Q: What does transition-state theory on ωB97M-V//r²SCAN+rVV10 give for the reaction H2S(g) → SH* + H* (dissociative adsorption; SH goes to the Ga atom and H to the As atom) at two top atoms that face each other across a trough (bare Ga and bare As) on unpassivated clean GaAs(110) surface (1.35 nm² slab cell) (remark: r2SCAN+rVV10 missed its lab check on barriers)?
A: The common logarithm of the barrier-crossing frequency per free site, in s⁻¹, from the gas at 1 Torr and 400 °C is 3.5, the common logarithm of the barrier-crossing frequency per free site, in s⁻¹, from the gas at 1 Torr and 550 °C is 3.2, the common logarithm of the barrier-crossing frequency per free site, in s⁻¹, from the gas at 1 Torr and 700 °C is 3.1, the base-10 logarithm of the rate constant (s⁻¹) at 400 °C, with the adsorbed state as the initial state is 9.1, the base-10 logarithm of the rate constant (s⁻¹) at 550 °C, with the adsorbed state as the initial state is 9.7 and the base-10 logarithm of the rate constant (s⁻¹) at 700 °C, with the adsorbed state as the initial state is 10.2.